* reduced-density amorphous InGaZnO$_{4}$ (ρ = 5.53 g cm⁻³), Zn atom (neighbours O at 2.02, 2.03 and 2.12 Å; H at 1.66 Å; nearest metal Zn at 2.80 Å; 1.54 Å from the defect) at an O vacancy holding one H (charge +1; as H on metal; the missing O was bonded to 1 In and 2 Zn; nearest metals Zn at 1.5 Å, Zn at 1.6 Å, In at 2.5 Å, Ga at 2.9 Å and Zn at 3.4 Å): LAK ΔSCF on r2SCAN geometries (remark: not checked against measurements; a learned potential made the glass; without the cell's charged background, about 0.2 eV higher per unit of positive charge) Zn 2p core-level shift (CLS) from the mean Zn binding energy in the pristine film 0.44 eV
* a-In-Zn-O (cation ratio In:Zn = 1:2), Zn atom (neighbours O at 1.93, 1.95, 1.96 and 2.05 Å; nearest metal Zn at 3.02 Å; 2.3 Å from the defect) at interstitial H (charge +1; as a hydroxyl; nearest metals Zn at 2.3 Å, In at 2.6 Å, In at 2.8 Å, In at 2.9 Å and Zn at 3.2 Å): HSE06 ΔSCF on r2SCAN geometries (remark: not checked against measurements; a learned potential made the glass; without the cell's charged background, about 0.2 eV higher per unit of positive charge) Zn 2p core-level shift (CLS) from the mean Zn binding energy in the pristine film -0.02 eV
* SiO$_{2}$ on InGaZnO$_{4}$ (both amorphous), Zn atom (bonded to 1 H at 1.90 Å and 3 O at 1.91 to 1.99 Å; bonded to the added H; 1.1 Å into the amorphous InGaZnO4 from the interface) at an O vacancy with added H (charge +1; 0.4 Å into the amorphous SiO2 from the interface) in a stack: r2SCAN ΔSCF on HSE06 geometries (remark: atoms' shifts narrowly missed their lab check; one small model of the interface) zinc 2p binding energy minus its average over the interior of the amorphous InGaZnO$_{4}$ lacking the defect 0.66 eV
* a-Ga-Zn-O (cation ratio Ga:Zn = 1:5), Zn atom (neighbours O at 1.96, 2.03, 2.04 and 2.07 Å; nearest metal Zn at 3.05 Å; 2.4 Å from the defect) at interstitial H (charge +1; as a hydroxyl; nearest metals Zn at 2.4 Å, Zn at 2.4 Å, Zn at 2.6 Å, Zn at 2.8 Å and Zn at 2.8 Å): HSE06 ΔSCF on r2SCAN geometries (remark: not checked against measurements; a learned potential made the glass; includes a lasting rearrangement of the glass; without the cell's charged background, about 0.2 eV higher per unit of positive charge) Zn 2p core-level shift (CLS) from the mean Zn binding energy in the pristine film 0.68 eV
* amorphous In-Ga-Zn-O (In:Ga:Zn = 1:2:1), Zn atom (with a share of the trapped electrons; neighbours O at 1.94, 1.96 and 2.12 Å; nearest metal In at 2.57 Å; 2.65 Å from the defect) at interstitial H (charge -1; as a hydroxyl; nearest metals Ga at 2.5 Å, Ga at 2.6 Å, Zn at 2.6 Å, In at 2.8 Å and Ga at 2.8 Å): LAK ΔSCF on r2SCAN geometries (remark: not checked against measurements; a learned potential made the glass; it may ionize in a larger cell; metals trap two of the electrons, and in HSE06 such forms are almost never as stable as charge +1; without the cell's charged background, about 0.2 eV higher per unit of positive charge) Zn 2p core-level shift (CLS) from the mean Zn binding energy in the pristine film -0.66 eV
* HfO$_{2}$ on InGaZnO$_{4}$ (both amorphous), Zn atom (bonded to 4 O at 1.89 to 2.14 Å; 2.4 Å from the defect's centre; 6.8 Å into the amorphous InGaZnO4 from the interface) at an O vacancy (charge +2; 6.5 Å into the amorphous InGaZnO4 from the interface) in a stack: HSE06 ΔSCF (remark: atoms' shifts narrowly missed their lab check; one small model of the interface) E$_{B}$(Zn 2p, with defect) − E$_{B}$(Zn 2p, same atom without defect) 1.02 eV
* amorphous In-Ga-Zn-O (In:Ga:Zn = 4:2:3), Zn atom (with a share of the trapped electrons; neighbours O at 1.94, 2.11 and 2.11 Å; nearest metal Ga at 2.46 Å; 4.82 Å from the defect) at interstitial H (charge -1; as a hydroxyl; nearest metals In at 2.3 Å, In at 2.5 Å, Zn at 2.5 Å, In at 2.6 Å and In at 2.8 Å): LAK ΔSCF on r2SCAN geometries (remark: not checked against measurements; a learned potential made the glass; metals trap two of the electrons, and in HSE06 such forms are almost never as stable as charge +1; without the cell's charged background, about 0.2 eV higher per unit of positive charge) Zn 2p core-level shift (CLS) from the mean Zn binding energy in the pristine film 0.32 eV
* amorphous In-Ga-Zn oxide (In:Ga:Zn = 1:1:2), Zn atom (with a share of the trapped electrons; neighbours O at 1.91, 1.98 and 2.08 Å; nearest metal Zn at 2.61 Å; 4.59 Å from the defect) at interstitial H (charge -1; as a hydroxyl; nearest metals In at 2.5 Å, In at 2.6 Å, Zn at 2.6 Å, Zn at 2.8 Å and In at 2.9 Å): r2SCAN ΔSCF (remark: not checked against measurements; a learned potential made the glass; metals trap two of the electrons, and in HSE06 such forms are almost never as stable as charge +1; without the cell's charged background, about 0.2 eV higher per unit of positive charge) Zn 2p core-level shift (CLS) from the mean Zn binding energy in the pristine film -0.24 eV
* amorphous Ga-Zn oxide (Ga:Zn = 1:2), Zn atom (neighbours O at 1.87, 1.93, 2.04 and 2.14 Å; nearest metal Ga at 2.83 Å; 2.54 Å from the defect) at an O vacancy (charge +2; the missing O was bonded to 1 Ga and 2 Zn; nearest metals Zn at 2.1 Å, Ga at 2.5 Å, Zn at 2.5 Å, Ga at 2.6 Å and Ga at 3.7 Å): r2SCAN ΔSCF (remark: not checked against measurements; a learned potential made the glass; without the cell's charged background, about 0.2 eV higher per unit of positive charge) Zn 2p core-level shift (CLS) from the mean Zn binding energy in the pristine film 0.54 eV
* amorphous In-Ga-Zn oxide (In:Ga:Zn = 3:1:2), nearest metal to an H on metal at interstitial H (charge -1): LAK ΔSCF on r2SCAN geometries (remark: not checked against measurements; a learned potential made the glass; without the cell's charged background, about 0.2 eV higher per unit of positive charge; some sites aren't minima in HSE06; some sites include a lasting rearrangement of the glass; most sites probably have a lower form) Zn 2p XPS binding energy shift from the zinc average of the defect-free film, mean of the 4 sites coordinated to 3 O and 1 H -0.07 eV, Zn 2p XPS binding energy shift from the zinc average of the defect-free film, mean of the 6 sites coordinated to 4 O and 1 H 0.09 eV
* a-Ga-Zn-O (cation ratio Ga:Zn = 2:1), Zn atom (with a share of the trapped electrons; neighbours O at 1.94, 1.97 and 1.99 Å; nearest metal Ga at 2.49 Å; 2.74 Å from the defect) at interstitial H (charge -1; as a hydroxyl; nearest metals Ga at 2.5 Å, Ga at 2.5 Å, Zn at 2.6 Å, Zn at 2.7 Å and Ga at 3.1 Å): r2SCAN ΔSCF (remark: not checked against measurements; a learned potential made the glass; metals trap two of the electrons, and in HSE06 such forms are almost never as stable as charge +1; includes a lasting rearrangement of the glass; without the cell's charged background, about 0.2 eV higher per unit of positive charge) Zn 2p core-level shift (CLS) from the mean Zn binding energy in the pristine film 0.16 eV
* Al$_{2}$O$_{3}$ on InGaZn$_{4}$O$_{7}$ (both amorphous), Zn atom (bonded to 4 O at 1.88 to 2.13 Å; 0.3 Å into the amorphous InGaZn4O7 from the interface) in a stack: r2SCAN ΔSCF on HSE06 geometries (remark: atoms' shifts narrowly missed their lab check; one small model of the interface) E$_{B}$ − ⟨E$_{B}$⟩ for Zn 2p (average taken inside the amorphous InGaZn$_{4}$O$_{7}$) 0.14 eV
* amorphous In-Zn oxide (In:Zn = 5:1), Zn atom (neighbours O at 1.82, 1.91, 1.99 and 2.25 Å; nearest metal Zn at 2.88 Å; 2.77 Å from the defect) at interstitial H (charge +1; as a hydroxyl; nearest metals Zn at 2.6 Å, In at 2.7 Å, Zn at 2.8 Å, In at 2.9 Å and In at 3.2 Å): LAK ΔSCF on r2SCAN geometries (remark: not checked against measurements; a learned potential made the glass; without the cell's charged background, about 0.2 eV higher per unit of positive charge) Zn 2p core-level shift (CLS) from the mean Zn binding energy in the pristine film 0.58 eV
* a-In-Zn-O (cation ratio In:Zn = 1:3), Zn atom (neighbours O at 1.93, 1.96, 2.16 and 2.30 Å; H at 1.63 Å; nearest metal Zn at 2.55 Å; 1.63 Å from the defect) at interstitial H (charge -1; as H on metal; nearest metals Zn at 1.6 Å, Zn at 1.8 Å, Zn at 1.8 Å, Zn at 2.5 Å and Zn at 3.3 Å): LAK ΔSCF on r2SCAN geometries (remark: not checked against measurements; a learned potential made the glass; usually not the lowest form at this charge; without the cell's charged background, about 0.2 eV higher per unit of positive charge) Zn 2p core-level shift (CLS) from the mean Zn binding energy in the pristine film -0.03 eV
* amorphous Al2O3 on amorphous InGaZnO4, Zn atom (bonded to 5 O at 1.97 to 2.28 Å; 6.8 Å into the amorphous InGaZnO4 from the interface) in a stack: r2SCAN ΔSCF on HSE06 geometries (remark: atoms' shifts narrowly missed their lab check; one small model of the interface) E$_{B}$ − ⟨E$_{B}$⟩ for Zn 2p (average taken inside the amorphous InGaZnO$_{4}$) -0.42 eV
* amorphous In-Zn oxide (In:Zn = 1:1), metal atom (of those within 4 Å) whose 1s level changes most at interstitial H (charge +1): r2SCAN ΔSCF (remark: not checked against measurements; a learned potential made the glass; without the cell's charged background, about 0.2 eV higher per unit of positive charge; some sites aren't minima in HSE06; some sites include a lasting rearrangement of the glass) Zn 2p XPS binding-energy shift from the element's average in the defect-free film (mean over 7 Zn-occupied sites) 0.18 eV, Zn 2p binding energy minus its mean value in the defect-free film (minimum over 7 Zn sites) -0.21 eV, Zn 2p core-level binding energy shift relative to the Zn average in the defect-free film (maximum over 7 sites where the atom is Zn) 0.56 eV
* amorphous In-Ga-Zn-O (In:Ga:Zn = 5:1:6), Zn atom (with a share of the trapped electrons; neighbours O at 2.00, 2.24 and 2.26 Å; H at 1.67 Å; nearest metal Zn at 2.46 Å; 1.67 Å from the defect) at an O vacancy holding one H (charge -1; as H on metal; the missing O was bonded to 1 In and 3 Zn; nearest metals Zn at 1.6 Å, Zn at 1.8 Å, In at 2.0 Å, Zn at 2.2 Å and Zn at 3.1 Å): r2SCAN ΔSCF (remark: not checked against measurements; a learned potential made the glass; it may ionize in a larger cell; metals trap two of the electrons, and in HSE06 such forms are almost never as stable as charge +1; without the cell's charged background, about 0.2 eV higher per unit of positive charge) Zn 2p core-level shift (CLS) from the mean Zn binding energy in the pristine film -0.33 eV
* wurtzite ZnO (P63mc), Bi on Zn's site, charge +3, atom: Zn with 3 O at 1.90 to 1.91 Å, 5.3 Å from the defect: PBEsol ΔSCF on r2SCAN geometries (remark: such values missed their lab check, which had only other elements) Zn 2p binding energy shift with respect to the pristine bulk 1.56 eV
* amorphous In-Ga-Zn oxide (In:Ga:Zn = 1:3:2), Zn atom (neighbours O at 2.02, 2.07, 2.08, 2.13, 2.19 and 2.33 Å; nearest metal Ga at 2.87 Å), defect-free, quenched sample 2: HSE06 ΔSCF on r2SCAN geometries (remark: not checked against measurements; a learned potential made the glass) Zn 2p core-level shift (CLS) from the mean Zn binding energy in the pristine film -0.47 eV
* amorphous In-Ga-Zn oxide (In:Ga:Zn = 1:3:6), Zn atom (neighbours O at 1.82, 1.91 and 1.94 Å; nearest metal Zn at 2.87 Å; 2.49 Å from the defect) at interstitial H (charge +1; as a hydroxyl; nearest metals Zn at 2.4 Å, Zn at 2.5 Å, Zn at 2.5 Å, Zn at 2.6 Å and Ga at 2.8 Å): r2SCAN ΔSCF (remark: not checked against measurements; a learned potential made the glass; without the cell's charged background, about 0.2 eV higher per unit of positive charge) Zn 2p core-level shift (CLS) from the mean Zn binding energy in the pristine film 1.15 eV
* a-In-Zn-O (cation ratio In:Zn = 1:5), Zn atom (with a share of the trapped electrons; neighbours O at 2.04, 2.05 and 2.08 Å; nearest metal Zn at 2.70 Å; 1.51 Å from the defect) at an O vacancy (charge 0; the missing O was bonded to 4 Zn; nearest metals Zn at 1.5 Å, Zn at 1.8 Å, Zn at 2.0 Å, Zn at 2.4 Å and Zn at 3.2 Å): r2SCAN ΔSCF (remark: not checked against measurements; a learned potential made the glass) Zn 2p core-level shift (CLS) from the mean Zn binding energy in the pristine film 0.14 eV
* amorphous In-Ga-Zn-O (In:Ga:Zn = 1:1:4), Zn atom (with a share of the trapped electrons; neighbours O at 1.91, 1.99 and 2.10 Å; nearest metal Zn at 2.42 Å; 1.83 Å from the defect) at an O vacancy (charge 0; the missing O was bonded to 1 In and 3 Zn; nearest metals Zn at 1.5 Å, Zn at 1.7 Å, Zn at 1.8 Å, In at 2.3 Å and Zn at 3.3 Å): LAK ΔSCF on r2SCAN geometries (remark: not checked against measurements; a learned potential made the glass) Zn 2p core-level shift (CLS) from the mean Zn binding energy in the pristine film 0.15 eV
* amorphous In-Ga-Zn-O (In:Ga:Zn = 1:4:1), Zn atom (with a share of the trapped electrons; neighbours O at 1.99, 2.05, 2.15 and 2.20 Å; nearest metal Ga at 2.40 Å; 3.17 Å from the defect) at an O vacancy holding one H (charge -1; as H on metal; the missing O was bonded to 3 Ga; nearest metals Ga at 1.8 Å, Ga at 2.2 Å, Ga at 2.4 Å, Ga at 2.8 Å and Zn at 3.2 Å): r2SCAN ΔSCF (remark: not checked against measurements; a learned potential made the glass; it may ionize in a larger cell; metals trap two of the electrons, and in HSE06 such forms are almost never as stable as charge +1; without the cell's charged background, about 0.2 eV higher per unit of positive charge) Zn 2p core-level shift (CLS) from the mean Zn binding energy in the pristine film -0.51 eV
* amorphous In-Ga-Zn-O (In:Ga:Zn = 5:1:3), Zn atom (with a share of the trapped electrons; neighbours O at 1.88, 1.92, 1.98 and 2.06 Å; nearest metal In at 2.99 Å; 2.23 Å from the defect) at an O vacancy (charge 0; the missing O was bonded to 3 In and 1 Zn; nearest metals In at 1.7 Å, In at 1.9 Å, Zn at 2.2 Å, In at 2.7 Å and In at 3.5 Å): LAK ΔSCF on r2SCAN geometries (remark: not checked against measurements; a learned potential made the glass) Zn 2p core-level shift (CLS) from the mean Zn binding energy in the pristine film 0.08 eV